{"compound": "(0001) surface of GaN with an Cl : top-Ga ratio of 3 : 4", "system": "etch step *GaCl + HCl(g) → *GaCl-Cl + H (on 1 N), where Cl is shared with Ga and Ga (HCl splitting its H-Cl bond), initial bond lengths at one Ga site: Ga–N 1.94, 1.95, 1.97 Å, Ga–Cl 2.17 Å, cell area 1.05 nm²", "method": "r²SCAN+rVV10", "remark": "the polar slab has an unscreened field", "zero-point energy correction to the pre-reaction adsorption energy [eV]": 0.03, "zero-point energy correction to the reaction energy, from separated reactants to product [eV]": 0.16}
{"compound": "hydroxylated wz-ZnO(0001) with 5.6 bridging OH per nm²", "system": "reaction O-H* + Ti(OiPr)4 → O-Ti(OiPr)3* + iPrOH (first ligand exchange), surface cell area 1.08 nm²", "method": "r²SCAN+rVV10", "remark": "the polar slab has an unscreened field", "ΔZPE_ads before reaction [eV]": 0.01, "zero-point correction to ΔE_rxn, from the separated reactants to the separated products [eV]": 0.06}
{"compound": "amorphous HfO2 surface with an OH density of 6.7 nm⁻²", "system": "reaction O-H* + Ta(NtBu)(NEt2)3 → O-Ta(NtBu)(NEt2)2* + HNEt2 (first ligand exchange), surface cell area 1.19 nm²", "method": "r²SCAN+rVV10", "remark": "one patch of a glass that a learned potential made", "ΔZPE_ads before reaction [eV]": 0.00}